First-principles data

NMe3 adsorbed on bare Rh(111), adsorbed as the whole molecule, 1.01 per square nanometre
functional: rev-vdW-DF2
minimum N-Rh distance between adsorbate N and surface Rh: 2.23 angstrom